Q: What does r2SCAN give for MoReS2Te2 [Imm2] (+2% biaxial strain in the (010) plane)?
A: The distance from rhenium to the furthest atom in its first coordination sphere is 2.351 Å and the out-of-plane strain ε⊥ for the (010) orientation is -1.834 %.

Task: estimate the PBE+D3(BJ) result for MoReTe4 [Cm] (-0.5% uniaxial strain along [010]).
Answer: distance from rhenium to the furthest atom in its first coordination sphere 3.372 Å and mean transverse normal strain 0.191 %

Task: estimate the r2SCAN result for Re3B [Cmcm] (at 10 GPa).
Answer: distance from rhenium to the furthest atom in its first coordination sphere 2.227 Å and ΔV/V -2.363 %

Task: estimate the PBE result for the rhenium boride ReB₄ [No. 71] (under biaxial strain of +2.25% in the (010) plane).
Answer: distance from rhenium to the furthest atom in its first coordination sphere 2.321 Å and out-of-plane strain ε⊥ for the (010) orientation -1.271 %